With PBEsol, we obtain for a neutral cesium vacancy defect in CsGdS₂ [P6₃/mmc] (32-atom cell) a net spin magnetization integrated over the cell of 55 Bohr magnetons and a maximum site-projected spin moment of 6.918 Bohr magnetons.

Calculations on Co substituting for Zn in Cu2ZnSnS4 [I-4] (1 in 4) with PBEsol+SOC yield a net spin magnetization integrated over the cell of 2.995 Bohr magnetons, a maximum site-projected spin moment of 2.044 Bohr magnetons and a magnitude of the largest atomic orbital magnetic moment of 0.129 Bohr magnetons.

Calculations on a neutral F vacancy (11-fold site) in Pb4F7I [Cmcm] (24-atom cell) with SCAN+rVV10 yield a net spin magnetization integrated over the cell of 1 Bohr magnetons and a maximum site-projected spin moment of 0.131 Bohr magnetons.

Calculations on a neutral iron-on-molybdenum antisite defect in KFeMo₂O₈ [P3̄] (36-atom cell) with PBEsol yield a net spin magnetization integrated over the cell of 17 Bohr magnetons and a maximum site-projected spin moment of 3.749 Bohr magnetons.

Calculations on phosphorus incorporated on the sulfur sublattice (site 4 of 4) in Hf₂SnS₄Se₂ [P3m1] (1 in 16) with PBEsol (remark: doubtful: the moment doesn't fit the electron count, so bands are partly filled on this k-mesh) yield a net spin magnetization integrated over the cell of 0.749 Bohr magnetons and a maximum site-projected spin moment of 0.276 Bohr magnetons.

Calculations on a neutral interstitial lithium atom in AgCuAsO₄ [I4̄] (28-atom cell) with PBEsol+SOC yield a net spin magnetization integrated over the cell of 2.928 Bohr magnetons, a maximum site-projected spin moment of 0.433 Bohr magnetons and a magnitude of the largest atomic orbital magnetic moment of 0.099 Bohr magnetons.

Calculations on antimony incorporated on the selenium sublattice (next to 1 In) in YInSe₃ [P3m1] (1 in 27) with N12 yield a net spin magnetization integrated over the cell of 0.997 Bohr magnetons and a maximum site-projected spin moment of 0.218 Bohr magnetons.

Calculations on Fe substituting for Hg in HgTe [F-43m] (1 in 16) with HSE06 yield a net spin magnetization integrated over the cell of 4 Bohr magnetons and a maximum site-projected spin moment of 3.636 Bohr magnetons.

With LDA, we obtain for manganese incorporated on the gallium sublattice (next to 4 N) in Ga₃N₂As [P6₃mc] (1 in 24) (remark: doubtful: the moment doesn't fit the electron count, so bands are partly filled on this k-mesh) a net spin magnetization integrated over the cell of 4.425 Bohr magnetons and a maximum site-projected spin moment of 4.046 Bohr magnetons.

With r2SCAN+rVV10, we obtain for a neutral silicon-on-iron antisite defect (site 1 of 2) in LaFe₂Si [R3m] (32-atom cell) (remark: doubtful) a net spin magnetization integrated over the cell of 28.19 Bohr magnetons.

With PBEsol, we obtain for oxygen incorporated on the chlorine sublattice (6-fold site) in ordered TlCl₀.₆Br₀.₄ [C2/m] (16.7% O) a net spin magnetization integrated over the cell of 1 Bohr magnetons and a maximum site-projected spin moment of 0.355 Bohr magnetons.

Calculations on a neutral mercury-on-sulfur antisite defect in defect chalcopyrite HgAl₂S₄ (35-atom cell) with GAM yield a net spin magnetization integrated over the cell of 1.999 Bohr magnetons and a maximum site-projected spin moment of 0.222 Bohr magnetons.

Calculations on copper incorporated on the palladium sublattice (6-fold site) in MgPd₃O₆ [Cmmm] (1 in 12) with PBEsol (remark: doubtful: the moment doesn't fit the electron count, so bands are partly filled on this k-mesh) yield a net spin magnetization integrated over the cell of 1.257 Bohr magnetons and a maximum site-projected spin moment of 0.611 Bohr magnetons.

With r2SCAN, we obtain for a neutral fluorine vacancy defect (site 2 of 3) in ordered Rb₀.₈K₀.₂F [Immm] (30-atom cell) a net spin magnetization integrated over the cell of 1 Bohr magnetons and a maximum site-projected spin moment of 0.021 Bohr magnetons.

Calculations on tantalum incorporated on the zinc sublattice in wurtzite zinc selenide (4.17% Ta) with PBEsol (remark: doubtful: the moment doesn't fit the electron count, so bands are partly filled on this k-mesh) yield a net spin magnetization integrated over the cell of 2.75 Bohr magnetons and a maximum site-projected spin moment of 1.310 Bohr magnetons.

Calculations on Te substituting for V in CaV2O6 [C2/m] (25% Te) with PBEsol yield a net spin magnetization integrated over the cell of 1 Bohr magnetons and a maximum site-projected spin moment of 0.151 Bohr magnetons.

With SCAN, we obtain for antimony incorporated on the zirconium sublattice (site 2 of 2) in Mg₂Zr₃O₈ [C2/m] (1 in 6) (remark: doubtful) a net spin magnetization integrated over the cell of 0.500 Bohr magnetons and a maximum site-projected spin moment of 0.139 Bohr magnetons.

Calculations on calcium incorporated on the indium sublattice in rhombohedral indium oxide (1 in 16) with r2SCAN+rVV10 yield a net spin magnetization integrated over the cell of 0.997 Bohr magnetons and a maximum site-projected spin moment of 0.085 Bohr magnetons.

With PBEsol, we obtain for a neutral phosphorus vacancy defect (site 3 of 8) in ordered In₀.₇₅Ga₀.₂₅P [R3m] (48-atom cell) (remark: doubtful) a net spin magnetization integrated over the cell of 0.957 Bohr magnetons.

With PBEsol, we obtain for Cd substituting for Sc (4-fold site) in CaMgSc4O8 [R3m] (1 in 16) a net spin magnetization integrated over the cell of 0.998 Bohr magnetons and a maximum site-projected spin moment of 0.108 Bohr magnetons.

Calculations on Bi substituting for Zr (4-fold site) in Zr3TiO8 [Fmm2] (1 in 6) with MVS yield a net spin magnetization integrated over the cell of 0.999 Bohr magnetons and a maximum site-projected spin moment of 0.245 Bohr magnetons.

With HSE06, we obtain for a neutral gold vacancy defect in Cs₂AuAs [Cmcm] (32-atom cell) (remark: doubtful) a net spin magnetization integrated over the cell of 1 Bohr magnetons.

Calculations on iodine incorporated on the tellurium sublattice in NaGaTe₂ [I4̄2d] (1 in 16) with r2SCAN yield a net spin magnetization integrated over the cell of 0.999 Bohr magnetons and a maximum site-projected spin moment of 0.137 Bohr magnetons.

With r2SCAN, we obtain for hafnium incorporated on the indium sublattice (site 2 of 4) in ordered In₀.₈Al₀.₂As₀.₆Sb₀.₄ [P1] (1 in 12) (remark: doubtful: the moment doesn't fit the electron count, so bands are partly filled on this k-mesh) a net spin magnetization integrated over the cell of 0.668 Bohr magnetons and a maximum site-projected spin moment of 0.268 Bohr magnetons.